{"compound": "reaction Rh(EtCp)(cod)* → Rh(EtCp)* + cod* on Rh(111)", "system": "cod: 1,5-cyclooctadiene", "method": "RPBE//rev-vdW-DF2", "remark": "DFT didn't follow the whole path", "apparent activation barrier, referenced to the gas-phase reactant [eV]": 2.23}
{"compound": "cleavage of fluorine from surface-bound SiF3CH3, with SiF2CH3 and F both staying adsorbed, on tetragonal MoSi2(112) terminated by silicon", "method": "RPBE//rev-vdW-DF2", "apparent activation barrier, referenced to the gas-phase reactant [eV]": 1.42}
{"compound": "splitting of Mo(PF3)6* into co-products Mo(PF3)5* and PF3* on the (110) face of molybdenum", "method": "RPBE//rev-vdW-DF2", "remark": "only an estimate, as no saddle converged; a reactant or product has no intact minimum; further bonds break past the saddle", "apparent activation barrier, referenced to the gas-phase reactant [eV]": 2.55}
{"compound": "the reaction SiH3OC(CF3)(CHC(CF3)(O))* → SiH2OC(CF3)(CHC(CF3)(O))* + H* on Ir(111)", "method": "RPBE//rev-vdW-DF2", "remark": "the path may rise further; it probably has a faster way to split; only an estimate, as no saddle converged", "apparent activation barrier, referenced to the gas-phase reactant [eV]": 0.48}
{"compound": "reaction Ru(C6H6)(chd)* → Ru(cyclo[CCHCHCHCHCH])(chd)* + H* on Ru(0001) precovered with 3.8 CO per nm²", "system": "1.59 nm² cell, chd: 1,3-cyclohexadiene", "method": "optB88-vdW//rev-vdW-DF2", "remark": "the same calculation in rev-vdW-DF2 missed its lab check on clean surfaces' barriers; any barrier to entering the layer is left out", "apparent activation barrier, referenced to the gas-phase reactant [eV]": -1.08}
{"compound": "reaction Ti(N(CH3)2)4* → Ti(N(CH3)2)3* + N(CH3)2* on Si-terminated C49-TiSi2(021) (axes a < c < b)", "method": "RPBE//rev-vdW-DF2", "apparent activation barrier, referenced to the gas-phase reactant [eV]": 1.02}
{"compound": "surface dissociation step SiI4* + * → SiI3* + I* on Co/Si-terminated CoSi(100)", "method": "rev-vdW-DF2", "remark": "this method missed its lab check; further bonds break past the saddle", "apparent activation barrier, referenced to the gas-phase reactant [eV]": -3.46}
{"compound": "SiH3I(ads) → SiH2I(ads) + H(ads) on Si-terminated PtSi(011) (axes b < a < c)", "method": "RPBE//rev-vdW-DF2", "apparent activation barrier, referenced to the gas-phase reactant [eV]": 0.49}
{"compound": "CH3CH2CH2CH3(ads) → CH3CH2CH2CH2(ads) + H(ads) on Si-terminated NbSi2(10-12)", "method": "RPBE//rev-vdW-DF2", "remark": "the surface itself rearranges", "apparent activation barrier, referenced to the gas-phase reactant [eV]": 1.65}
{"compound": "loss of one O atom from adsorbed WO2Cl2 to the W(110) surface, leaving WOCl2* and O*", "method": "RPBE//rev-vdW-DF2", "remark": "the saddle has no imaginary mode on a rigid slab; it probably has a faster way to split; further bonds break past the saddle", "apparent activation barrier, referenced to the gas-phase reactant [eV]": -2.17}
{"compound": "SiClF3* ⟶ SiF3* + Cl* at the Ni-terminated (100) facet of δ-phase Ni2Si (lattice constants b < a < c)", "method": "RPBE//rev-vdW-DF2", "apparent activation barrier, referenced to the gas-phase reactant [eV]": 0.63}
{"compound": "*SiH3N(C(CH3)(NCH3))(CH3) → *Me-amd + *SiH3 on CoSi2(111) (Si-term.)", "system": "Me-amd: N,N'-dimethylacetamidinate", "method": "RPBE//rev-vdW-DF2", "apparent activation barrier, referenced to the gas-phase reactant [eV]": 1.31}
{"compound": "IrSi(011) surface reaction SiI3OC(CH3)(CHC(CH3)(O)) → SiI2OC(CH3)(CHC(CH3)(O)) + I (all species adsorbed, Si termination, axes b < a < c)", "method": "r2SCAN+rVV10//rev-vdW-DF2", "remark": "the same calculation in rev-vdW-DF2 missed its lab check; the barrier may be too low, as DFT didn't follow the whole path", "apparent activation barrier, referenced to the gas-phase reactant [eV]": -2.38}
{"compound": "the reaction Cu(acac)2* → Cu(CH3C(O)CHC(CH2)O)(acac)* + H* on Al-terminated θ-CuAl2(001) precovered with 5.5 C2H5 per nm²", "system": "1.83 nm² cell, acac: acetylacetonate", "method": "RPBE//rev-vdW-DF2", "remark": "the surface itself rearranges; the layer rearranges into a higher form than its reference, and a lower one may exist", "apparent activation barrier, referenced to the gas-phase reactant [eV]": 5.00}
{"compound": "Si2H6(ads) → 2 SiH3(ads) on Mo5Si3(110) with Si termination", "method": "RPBE//rev-vdW-DF2", "remark": "it probably has a faster way to split; a reactant or product has no intact minimum", "apparent activation barrier, referenced to the gas-phase reactant [eV]": 0.08}
{"compound": "transfer of the acetylacetonate ligand from adsorbed Al(N(CH3)2)2(acac) to the Al/Ir-terminated IrAl(110) surface to leave adsorbed Al(N(CH3)2)2", "system": "acac: acetylacetonate", "method": "RPBE//rev-vdW-DF2", "remark": "the saddle has no imaginary mode on a rigid slab; the barrier may be too low, as DFT didn't follow the whole path", "apparent activation barrier, referenced to the gas-phase reactant [eV]": 0.62}
{"compound": "the reaction CO2* → CO* + O* on Al-terminated RuAl(100) precovered with 16.7 O per nm²", "system": "1.07 nm² cell", "method": "optB88-vdW//rev-vdW-DF2", "remark": "the same calculation in rev-vdW-DF2 missed its lab check on clean surfaces' barriers; the layer has a lower arrangement that the search missed; the surface itself rearranges; the layer rearranges into a lower form than its reference; a reactant or product has no intact minimum", "apparent activation barrier, referenced to the gas-phase reactant [eV]": -1.62, "ΔE_TS relative to the clean surface (gas-phase reference for both) [eV]": -0.78}
{"compound": "reaction Ni(acac)2* → Ni(CH3C(O)CHC(CH2)O)(acac)* + H* on Si-terminated NiSi2(111)", "system": "acac: acetylacetonate", "method": "RPBE//rev-vdW-DF2", "remark": "a lower path, on which other bonds change too, may exist; the barrier may be too low, as DFT didn't follow the whole path", "apparent activation barrier, referenced to the gas-phase reactant [eV]": 1.94}